Within r2SCAN, the neutral Ir vacancy (VIr) in hexagonal Ni₅Ir [P-62m] (36 atoms per supercell) is found to have an average outward relaxation of the first-neighbor shell around the defect of -0.047 Å and a maximum host-atom displacement of 0.047 Å.

Within r2SCAN, the (10-10) surface of La3Au2Ag3 [P-62m] (6.4 Å film) (remark: doubtful) is found to have an electronic DOS in a window of about ±0.2 eV centered on the Fermi energy of 0.705 states/eV per atom.

The (100) surface of FeCuAl [P4/nmm] (4.4 Å film) was studied in r2SCAN+SOC, where its electronic DOS in a window of about ±0.2 eV centered on the Fermi energy equals 0.509 states/eV per atom, its largest single-site spin moment (m_max) equals 3.012 Bohr magnetons and its largest orbital moment magnitude on any atom equals 0.055 Bohr magnetons.

Within PET-OMAD-S (machine-learned potential), the (10-11) face of rhombohedral Ir₂RuY₄ [R-3m] (8.1-Å-thick slab) is found to have a surface energy of 1.3 J/m².

A neutral Ni vacancy in Co5Ni2Al7 [P-1] (28-atom cell) was studied in r2SCAN+rVV10 (remark: doubtful), where its electronic DOS in a window of about ±0.4 eV centered on the Fermi energy equals 0.328 states/eV per atom, its spin polarization around the Fermi energy equals 7.94 %, its net spin magnetisation per cell equals 2.085 Bohr magnetons and its largest single-site spin moment (m_max) equals 0.974 Bohr magnetons.

The (110) face of tetragonal Sn₂GeSi [I-42d] (4.3 Å thick hydrogen-passivated film) was studied in PBEsol+D3(BJ), where its calculated band gap equals 1.7 eV.

Zn on the Al site (ZnAl) (next to 6 Al, 3 Ta and 3 Zr) in trigonal Al₂Ta₃Zr₃C₄ [P3m1] (1 in every 6 substituted) was studied in HSE06, where its electronic DOS in a window of about ±0.4 eV centered on the Fermi energy equals 0.274 states/eV per atom.

cubic rubidium hexabromotitanate(IV) [Fm-3m] was studied in r2SCAN, where its polycrystalline longitudinal sound velocity equals 2.439 km s⁻¹, its transverse sound velocity vt of the polycrystalline aggregate equals 1.356 km s⁻¹ and its θD from the mean sound velocity equals 140.7 K.